| compound | symmetry | theory | result |
|---|---|---|---|
| AlFeCrHf | F-43m | r2SCAN | formation energy -0.22 eV per atom |
| PdCs3H5 | P4/mbm | r²SCAN + spin-orbit coupling | valence spin splitting 0.00 meV; valence spin splitting coefficient α 0.00 eV Å; conduction spin splitting 0.00 meV; conduction spin splitting coefficient α 0.00 eV Å |